| formula | system | functional | remark | E_rel (q = 0, from the q = -1 geometry) [eV] | Huang–Rhys S of the final charge state 0 after a vertical transition at the geometry of charge state -1 | ħΩ (charge 0, 0/-1 configuration coordinate) [meV] | E_rel (q = -1, from the q = 0 geometry) [eV] | Huang–Rhys S of the final charge state -1 after a vertical transition at the geometry of charge state 0 | ħΩ (charge -1, 0/-1 configuration coordinate) [meV] |
|---|---|---|---|---|---|---|---|---|---|
| magnesium oxide | Hg_Mg center, N↑ − N↓ equivalent to 0 μB at q = 0 and 1 μB at q = -1 | DFT-r2SCAN | such values missed their lab check | 1.22 | 16 | 70 | 1.10 | 15 | 67 |